Q: What does rev-vdW-DF2 give for Zn(C2H5)(acac)* → Zn(C2H5)* + acac* on Cu(111) (acac: acetylacetonate)?
A: The dTS(Zn-O), breaking bond is 2.46 Å, the magnitude of the imaginary frequency at the transition state in the rigid-slab approximation is 47 cm⁻¹, the Q_ads^TS (Bader, net) is -0.38 e and the E_ZPE(TS) − E_ZPE(IS) is -0.01 eV.

Q: What does RPBE ΔSCF on r²SCAN+rVV10 geometries give for a Si atom (in H3NSi3; bonded to H and N, and to 3 Rh of the surface; one of 3 alike) of reacted trisilylamine (split into H3NSi3 (on Rh) and 6 × H (on Rh)) on bare (111)-oriented rhodium surface (at a coverage of 1.01/nm²) (remark: not checked against measurements; other products may be lower)?
A: The ΔBE(Si 2p3/2) vs. Si bonded to 3 H and N in SiH3(NSi2H6)(g) (adsorbate-free surface work function added) is -2.43 eV.

Task: estimate the PBEsol with a finer k-mesh on r²SCAN+rVV10 geometries result for a short-circuited TiC(001)/BaTiO3(001)/TiC(001) heterostructure with BaTiO3 in the tetragonal P4mm phase (17 cation planes thick, ending in BaO, rock-salt TiC strained to fit the film, abrupt single-domain model) (remark: the same calculation in r2SCAN+rVV10 missed its lab check; the electrode is strained by up to 8.2%; carriers spilled into the film in r2SCAN+rVV10, so barriers and fields reflect a pinned band edge, not the interface; includes any change in the interface's bonding).
Answer: n-type SBH difference between polarization states (away from minus toward the electrode) -0.18 eV

Task: estimate the PBEsol on r²SCAN+rVV10 geometries result for a shorted FeCAP made of (001)-oriented Pca21 Hf0.5Zr0.5O2 and Pt(110) electrodes (thickness = 8 cation planes, ordered alloy configuration, misfit strain applied to the fcc Pt electrodes, abrupt interfaces and a single domain assumed, polarization w.r.t. nonpolar cubic fluorite) (remark: the same calculation in HSE06 missed its lab check; the electrode is strained by up to 5.7%; an electrode reconstructed).
Answer: Schottky barrier for electrons ΦBn (P away from the contact) 2.29 eV, electron SBH at the interface on the head side of the polarization vector 2.74 eV, hole Schottky barrier height with polarization pointing away from the interface 1.76 eV and hole Schottky barrier height with polarization pointing toward the interface 1.30 eV

Task: estimate the r²SCAN with semicore states result for the 96 O atoms in amorphous InGaZnO4 with a low mass density of 4.75 g cm⁻³ (pristine, quenched model 8) (remark: such values missed their lab check; a learned potential made the glass).
Answer: overall mean magnitude of the ¹⁷O NMR quadrupolar coupling C_Q 4.45 MHz, mean abs(C_Q) of ¹⁷O (74 sites, O–metal CN = 3) 4.91 MHz and mean abs(C_Q) of ¹⁷O (22 sites, O–metal CN = 4) 2.91 MHz

Task: estimate the r2SCAN meta-GGA result for an In atom (bonded to 5 O; to 6 O without the defect; 2.23 Å from the defect) at an O vacancy (charge 0; the missing O was bonded to 3 In; nearest metals In at 1.7 Å, In at 1.8 Å, In at 2.2 Å, In at 3.2 Å and Ga at 3.6 Å) in amorphous phase of In-Ga-Zn-O with 3:1:1 cation stoichiometry (remark: such values missed their lab check, which had only other elements; a learned potential made the glass).
Answer: nuclear quadrupole interaction constant C_Q(¹¹⁵In) -326 MHz and asymmetry parameter η of the electric field gradient tensor 0.81

Task: estimate the r²SCAN-D4//ωB97X-D3(BJ) result for the appearance of Br⁺ from gaseous CBr2 under electron impact (co-products: CBr + 2 e⁻).
Answer: thermochemical threshold at 0 K 14.59 eV

Task: estimate the r²SCAN on r²SCAN+rVV10 geometries result for a C atom (bonded to H and 2 C, and to 3 Ru of the surface; one of 2 alike) of intact adsorbed MgCp2 on bare (0001)-oriented ruthenium surface (at a coverage of 0.99/nm²) (remark: partly dissociated, with a bond stretched by over 18%).
Answer: Bader effective charge of carbon in the ground state -0.21 e, Bader charge on C in the core-hole state, including the charge of the hole -1.17 e, Bader electrons gained by the adsorbate upon core-hole creation (overestimates the charge transfer) 0.80 and CLS_max − CLS_min for C 1s over like atoms (initial state) 0.08 eV

Task: estimate the RPBE on rescaled r²SCAN geometries result for an isolated [111] wire in vacuum, 1.27 nm in diameter, of cubic Al (No. 225) (periodic cell containing 55 atoms) (remark: this method missed its lab check on elements' work functions).
Answer: electron work function 4.10 eV

Task: estimate the r²SCAN ΔSCF on r²SCAN+rVV10 geometries result for a surface Si atom (bonded to 3 Ni, and to 2 O of the adsorbate; 0.3 Å above the adsorbate-free surface's top heavy atom) beside reacted O3 (split into O (on Si) and 2 × O (on Ni and Si)) on bare NiSi(010), in the setting Pnma, whose b is the shortest axis (coverage 0.89 per nm²) (remark: its lab check passed, but had no case like this; the thin slab distorts; the surface is metastable, as it has a lower form; other products may be lower).
Answer: EB(Si 2p3/2) (EF = 0, calibrated to one experimental line) 100.77 eV, Si 2p3/2 core-level shift with respect to the substrate line 1.20 eV, Si 2p3/2 CLS in the initial-state approximation, relative to the substrate peak 0.82 eV and screening component of the substrate-referenced silicon 2p3/2 binding-energy shift 0.38 eV

Task: estimate the r²SCAN+rVV10 result for one Sc atom on a free-standing GaS monolayer missing one S atom from its upper face (at the preferred binding site).
Answer: vertical displacement from the sheet midplane, upward positive -1.55 Å, Sc Bader charge 1.70 e, μ_Sc (Hirshfeld) 0.21 μB, net magnetic moment (spin) 1 μB, shortest Sc–S interatomic distance 2.41 Å and shortest Sc–Ga interatomic distance 2.72 Å

Q: What does rev-vdW-DF2//r²SCAN+rVV10 give for MoO2Cl2 adsorbed on chlorinated rutile TiO2(110) with 2.6 terminal and 2.6 bridging Cl per nm² (undissociated, 0.87 molecules/nm²) (remark: not checked against measurements; depends on the slab's thickness)?
A: The ΔE_ads (negative means binding) is -1.07 eV.

Task: estimate the transition-state theory on ωB97M-V//r²SCAN+rVV10 result for the reaction O-H* + SiMe2(tBu)(NMe2) → O-SiMe2(tBu)* + HNMe2 (SiMe2(tBu)(NMe2) = (tert-butyl)(dimethylamino)dimethylsilane) on methylated amorphous SiO2 (a model of SiOCH), with 2.8 Si-CH3 and 1.4 OH per nm² (1.45 nm² cell, gas at 10 Pa) (remark: not checked against measurements; one patch of a glass that a learned potential made; the slab may have a lower form).
Answer: common logarithm of k_des in s⁻¹ for the volatile product at 250 °C 12.9

Task: estimate the rev-vdW-DF2 result for surface-bound (CH3)3CN on the (111) facet of molybdenum (simulation cell of 1.2 nm² in the surface plane) (remark: not checked against measurements; a forced packing, past saturation).
Answer: average formation energy per adsorbate at a coverage of 5.0 nm⁻², relative to gas-phase CH4, NH3 and H2 2.78 eV

Task: estimate the LAK on r²SCAN geometries result for Si-doped GaAs (F-43m, 6.9×10²⁰ cm⁻³, 3.12% of Ga sites substituted) (periodic dopants in the neutral charge state, lattice vectors of the r2SCAN-relaxed undoped host, spin-orbit effects omitted) (remark: not checked against measurements; the sampled k-points may miss some valleys).
Answer: height of the Fermi level above the conduction band bottom in the undoped crystal with the same free-electron density and a uniform neutralising background 0.592 eV

Q: What does PBE0-D3(BJ)//ωB97X-D3(BJ) give for gas-phase negative ion formation via e⁻ + CFCl2I → CCl2I + F⁻ (remark: not checked against measurements)?
A: The thermochemical threshold at 0 K is 1.02 eV.

Q: What does LAK on r²SCAN geometries give for an O atom (neighbours Ga at 1.86 Å (which has 4 O), Ga at 1.89 Å (4 O), Zn at 1.96 Å (4 O); 3.16 Å from the defect) at an O vacancy (charge +2; the missing O was bonded to 2 Ga and 1 Zn; nearest metals Zn at 2.7 Å, Ga at 2.7 Å, Ga at 3.1 Å, Zn at 3.7 Å and Ga at 3.8 Å) in Ga-Zn-O in the amorphous phase (Ga:Zn at. ratio 1:1) (remark: such values missed their lab check; a learned potential made the glass; the sign means little, as η is near 1)?
A: The nuclear quadrupole coupling constant C_Q of ¹⁷O is 5.92 MHz and the asymmetry parameter η of the electric field gradient tensor is 0.91.

Task: estimate the r²SCAN ΔSCF on HSE06 geometries result for an O atom (bonded to 4 Al at 1.81 to 1.99 Å; 3.9 Å from the defect's centre; 3.2 Å into the amorphous Al2O3 from the interface) at an O vacancy (charge +2; 5.8 Å into the amorphous Al2O3 from the interface) in a stack of Al2O3 on cation-terminated In0.5Ga0.5As(001) (remark: atoms' shifts narrowly missed their lab check; one small model of the interface; the alloy is an ordered stand-in; atoms move off their sites).
Answer: O 1s core-level shift relative to the same atom in the defect-free structure 1.43 eV

Task: estimate the transition-state theory with Eckart tunneling on PBE0-D3(BJ)//ωB97X-D3(BJ) result for the gas-phase oxidative-addition pathway from RhCl(PF3)2 + CH4 to RhH(CH3)Cl(PF3)2 (remark: the same calculation in ωB97M-V missed its lab check on rates; part of the path wasn't followed, so the barrier may be higher; may be far slower at low pressure).
Answer: log₁₀[k∞(100 °C)/(cm³ molec⁻¹ s⁻¹)] -21.0, log₁₀[k∞(200 °C)/(cm³ molec⁻¹ s⁻¹)] -19.3, log₁₀[k∞(300 °C)/(cm³ molec⁻¹ s⁻¹)] -18.1 and log₁₀[k∞(400 °C)/(cm³ molec⁻¹ s⁻¹)] -17.3

Q: What does B2GP-PLYP-D3(BJ)//ωB97X-D3(BJ) give for the gas-phase dissociative ionization e⁻ + Zr(MeCp)Me → ZrMe + MeCp⁺ + 2 e⁻ (remark: not checked against measurements; a ground state's spin is unsure; spin-contaminated)?
A: The thermochemical threshold at 0 K is 12.59 eV.

Q: What does r²SCAN-D4//ωB97X-D3(BJ) give for the gas-phase dissociative ionization e⁻ + Ru(CO)3(thf) → Ru(CO)3⁺ + THF + 2 e⁻ (thf: tetrahydrofuran) (remark: not checked against measurements)?
A: The thermochemical threshold at 0 K is 9.02 eV.

Q: What does RPBE//rev-vdW-DF2 give for the reaction chd* → cyclo[CH2CHCHCHCHCH]* + H* on N/Ti-terminated TiN(100) (chd: 1,3-cyclohexadiene) (remark: the reactant is unbound in this method, so this means little)?
A: The transition-state energy relative to the adsorbed reactant is 1.16 eV.

Q: What does harmonic transition-state theory on r²SCAN+rVV10//rev-vdW-DF2 give for TiHI3(ads) → TiI3(ads) + H(ads) on Al-terminated γ-TiAl(110) (remark: the same calculation in rev-vdW-DF2 missed its lab check on barriers; the energy of spin polarization is rev-vdW-DF2's; the slab's lower magnetic state isn't used)?
A: The log10(kf/s⁻¹) at 200 °C is 9.5, the log10(kf/s⁻¹) at 300 °C is 10.0, the log10(kf/s⁻¹) at 400 °C is 10.5 and the log10 of the reverse reaction rate per site in s⁻¹ at unit coverages and 300 °C is 8.8.

Task: estimate the ωB97X-D3(BJ) result for gaseous GaCl2(SMe)⁻ (doublet, anion of: dichloro(methanethiolato)gallium).
Answer: shortest central atom–ligand distance d(Ga–Cl) 2.256 Å, longest Ga–Cl distance from the central atom to a ligand 2.277 Å, gallium–sulfur distance 2.288 Å, angle subtended at Ga by two Cl atoms 108 degrees, smallest Cl–Ga–S bond angle 106 degrees and largest Cl–Ga–S bond angle 108 degrees

Q: What does ωB97M-V/SMD//B3LYP-D4 with 12 explicit outer waters and a learned potential's vibrations give for the aqueous conversion of [Co(OH)4(H2O)2]⁻ (octahedral, singlet) to [Co(OH)4(H2O)]⁻ (trigonal bipyramidal, quintet) (atom balance closed with H2O(liq)) (remark: not checked against measurements; unsure by about 10 kJ/mol)?
A: The standard Gibbs energy change at 25 °C is 19.0 kJ mol⁻¹.

Task: estimate the CCSD(T)//PBE0-D3(BJ) result for the gas-phase reaction BF3(PH3) → BF3 + PH3 (remark: a ligand is only loosely held).
Answer: bond dissociation enthalpy (BDE) at 298 K 7.4 kJ mol⁻¹

Task: estimate the r2SCAN meta-GGA result for Si on Ge's site next to a vacancy of O in rutile GeO2 (P42/mnm) (charge +2) (remark: such values missed their lab check).
Answer: mean initial-state O 1s binding energy shift of 4 atoms at 1.9 Å from the defect centre, relative to the pristine crystal 0.79 eV, initial-state chemical shift of the oxygen 1s binding energy for one atom 2.8 Å from the centre of the defect, referenced to the perfect lattice 1.01 eV, initial-state Ge 2p core-level binding energy shift relative to the pristine crystal, averaged over 2 atoms at 2.9 Å from the defect center (lower value of 2 inequivalent site types at that distance) 0.70 eV, average initial-state Ge 2p core-level shift (CLS, binding-energy scale) from pristine bulk for 2 atoms in the shell 2.9 Å from the defect center, higher in value of the shell's 2 environments 1.08 eV, mean initial-state O 1s binding energy shift of 2 atoms at 3.1 Å from the defect centre, relative to the pristine crystal 0.81 eV and initial-state O 1s core-level binding energy shift relative to the pristine crystal, averaged over 4 atoms at 3.3 Å from the defect center (lower value of 2 inequivalent site types at that distance) 0.81 eV

Q: What does r²SCAN with semicore states give for an O atom (bonded to 2 In and 2 Zn at 1.98 to 2.18 Å) in In-Zn-O in the amorphous phase (In:Zn at. ratio 1:1) (pristine, quenched model 3) (remark: such values missed their lab check; a learned potential made the glass)?
A: The nuclear quadrupole coupling constant C_Q of ¹⁷O is 3.56 MHz.

Q: What does ωB97M-V/SMD//B3LYP-D4 give for the aqueous cleavage of the Si-O bond of Si(CH3)3-OSi(OH)3 (a cluster model of a silylated oxide or low-k film) by water (helped by H3PO4) (3 further explicit waters, etchant at 1 mol/L, direct path with no adduct) (remark: this method missed its lab check)?
A: The ΔE‡_elec(gas) contribution to ΔG‡ (25 °C) is 72.4 kJ mol⁻¹, the contribution of implicit solvation to the free energy of activation at 25 °C is -52.5 kJ mol⁻¹, the zero-point vibrational energy (ZPVE) contribution to the Gibbs energy of activation at 25 °C is 14.0 kJ mol⁻¹, the thermal enthalpy component of the free energy barrier at 25 °C is -2.2 kJ mol⁻¹ and the −TΔS‡ at 25 °C is 62.6 kJ mol⁻¹.

Task: estimate the HSE06 hybrid DFT result for Os on Hf's site in monoclinic HfO2 (P21/c) (net spin 2 μB at charge +2 and 3 μB at charge +1) (remark: a lower electronic state was found; the carrier changes its orbital on the way; from an extrapolated curve; such barriers missed their lab check, and real ones can be far lower).
Answer: classical electron capture barrier at charge +2 from the configuration coordinate diagram 2.01 eV

Task: estimate the DD-r²SCAN result for N on a lattice site in Si (net magnetization 1 μB (q = 0), 0 μB (q = -1)) (remark: such values missed their lab check).
Answer: PL FWHM (0 K, hole capture, initial charge -1) 0.20 eV

Q: What does PBEsol + Boltzmann transport with a constant mean free path give for hexagonal TlMgY (No. 189) (r2SCAN-optimized geometry) (remark: the same calculation in r2SCAN missed its lab check; the mean Hall coefficient's sign depends on the scattering that is assumed; so anisotropic that a polycrystal's value can lie far from the mean)?
A: The low-field ordinary Hall constant at 295 K for a field applied along the a direction (positive if hole-like) is -68.4 ×10⁻¹⁰ m³/C, the low-field ordinary Hall coeff. (295 K, B ∥ c, n-type negative) is 57.4 ×10⁻¹⁰ m³/C and the low-field ordinary Hall constant at 295 K, averaged over field directions (positive if hole-like) is -26.4 ×10⁻¹⁰ m³/C.